When Cu3Au-type InNi3 (under +3% shear between [001] and [110]) is calculated with PBEsol, the density of states N(E) averaged over approximately EF ± 0.2 eV is 1.038 states/eV per atom, the mean Fermi speed is 2.299 10⁵ m/s, the degree of spin polarisation around EF is -45.80 %, the maximum local spin moment is 0.247 μB, the E(ε) − E(0) is 3.760 meV/atom and the shear stress is 3.217 GPa.
We ran HSE06 on Ga5Hf3 (Pmmm, orthorhombic) and found that its density of states N(E) averaged over approximately EF ± 0.2 eV is 0.338 states/eV per atom.
When NiTa7 (I4/mmm, tetragonal) (at the lattice parameters of V7Ni) is calculated with WC, the density of states N(E) averaged over approximately EF ± 0.2 eV is 0.591 states/eV per atom.
We ran r²SCAN on Rh8Nb (I4/mmm, tetragonal) and found that its density of states N(E) averaged over approximately EF ± 0.2 eV is 1.056 states/eV per atom.
When OsCoBa2O6 (Fm-3m, cubic) is calculated with r²SCAN, the density of states N(E) averaged over approximately EF ± 0.2 eV is 0.712 states/eV per atom, the degree of spin polarisation around EF is 30.21 % and the maximum local spin moment is 2.787 μB.
When Sn3In3Au4 (P3m1, trigonal) is calculated with LDA (remark: doubtful), the density of states N(E) averaged over approximately EF ± 0.2 eV is 0.310 states/eV per atom.
We ran rev-vdW-DF2 on monoclinic tantalum(IV) telluride (C2/m, monoclinic) (under an applied pressure of 1.5 GPa) and found that its density of states N(E) averaged over approximately EF ± 0.2 eV is 0.372 states/eV per atom.
We ran PBEsol on MnP-type ruthenium monophosphide (under an applied pressure of 12 GPa) and found that its density of states N(E) averaged over approximately EF ± 0.2 eV is 0.482 states/eV per atom.
We ran LDA (VWN) on Al2Co3 (P4/mmm, tetragonal) ((001) in-plane biaxial strain of +1.5%) and found that its density of states N(E) averaged over approximately EF ± 0.2 eV is 0.766 states/eV per atom, its degree of spin polarisation around EF is -41.25 % and its maximum local spin moment is 1.758 μB.
We ran AM05 on AlV2N (P6_3/mmc, hexagonal) and found that its density of states N(E) averaged over approximately EF ± 0.2 eV is 0.670 states/eV per atom.
We ran MS-B86bl on Ti4O5 (I4/m) (+2% biaxial strain in the (100) plane, other dimensions held) and found that its density of states N(E) averaged over approximately EF ± 0.2 eV is 0.460 states/eV per atom, its E(ε) − E(0) is 11.01 meV/atom and its average in-plane stress (σxx + σyy)/2 (tensile > 0) is 8.935 GPa.
When IrMg2Ca (Cmcm, orthorhombic) ((001) in-plane biaxial strain of -1%) is calculated with LDA, the density of states N(E) averaged over approximately EF ± 0.2 eV is 0.401 states/eV per atom.
We ran TM on AlZr3N (Cmcm, orthorhombic) and found that its density of states N(E) averaged over approximately EF ± 0.2 eV is 0.574 states/eV per atom.
When V2NbTiN4 (P4/mmm, tetragonal) ((110) in-plane biaxial strain of -2%) is calculated with r²SCAN, the density of states N(E) averaged over approximately EF ± 0.2 eV is 0.681 states/eV per atom, the E(ε) − E(0) is 18.21 meV/atom and the average in-plane stress (σxx + σyy)/2 (tensile > 0) is -16.31 GPa.
When 3R-tantalum(IV) selenide (under an applied pressure of 2 GPa) is calculated with rev-vdW-DF2, the density of states N(E) averaged over approximately EF ± 0.2 eV is 0.803 states/eV per atom and the mean Fermi speed is 2.712 10⁵ m/s.
We ran MS-PBEl on IrHfSi5 (P4/mmm, tetragonal) and found that its density of states N(E) averaged over approximately EF ± 0.2 eV is 0.550 states/eV per atom.
When Pt2TaSe4STe (Cm, monoclinic) is calculated with PBEsol, the density of states N(E) averaged over approximately EF ± 0.2 eV is 0.407 states/eV per atom.
When In2Zn2Au2Sc3 (Cm, monoclinic) is calculated with HSE06, the density of states N(E) averaged over approximately EF ± 0.2 eV is 0.346 states/eV per atom.
We ran PBEsol on V5Ir (Cmmm) (at 8 GPa) and found that its density of states N(E) averaged over approximately EF ± 0.2 eV is 0.745 states/eV per atom.
We ran WC on Mo5Nb (Cmmm, orthorhombic) and found that its density of states N(E) averaged over approximately EF ± 0.2 eV is 0.548 states/eV per atom.
We ran vdW-DF-cx on MoNi2S2Se4 (P3m1, trigonal) (at the lattice parameters of V2MoS2Se4) and found that its density of states N(E) averaged over approximately EF ± 0.2 eV is 0.450 states/eV per atom.
When Ni3Te4 (R-3m, rhombohedral) (under an applied pressure of 15 GPa) is calculated with r²SCAN, the density of states N(E) averaged over approximately EF ± 0.2 eV is 0.605 states/eV per atom.
We ran AM05 on Ni7Mn (Im-3m, cubic) and found that its density of states N(E) averaged over approximately EF ± 0.2 eV is 1.544 states/eV per atom, its degree of spin polarisation around EF is -47.99 % and its maximum local spin moment is 3.240 μB.
When PtPu (Pm-3m, cubic) is calculated with LDA, the density of states N(E) averaged over approximately EF ± 0.2 eV is 3.773 states/eV per atom, the mean Fermi speed is 1.446 10⁵ m/s, the degree of spin polarisation around EF is 87.40 % and the maximum local spin moment is 5.080 μB.